Simulation summary

We ran DFT (r2SCAN) on dissolved Ta in ScAl [Pm-3m] (rich limits set by the pure elements or spontaneous vacancies, ignoring other compounds) (remark: this method missed its lab check) and found that its equilibrium activation energy for diffusion by the Sc vacancy mechanism, relative to its most stable site (Sc-rich limit) is 4.72 eV and its equilibrium activation energy Q for diffusion via Sc vacancies in the Al-rich limit, measured from its lowest-energy site is 1.94 eV.